DFT results

formula, symmetry, theory, result
Fr2TlCeF6, No. 225, HSE06, calculated E_g^dir 3.76 eV
C18H12O6Si, P-1, HSE06, calculated E_g^dir 3.99 eV; calculated band gap in the presence of spin-orbit coupling 3.99 eV
Cs3RuF6, C2/m, r2SCAN, calculated E_g^dir 0.89 eV
Cs3VO2(SO4)2, No. 13, HSE06, calculated E_g^dir 4.86 eV; calculated band gap in the presence of spin-orbit coupling 4.86 eV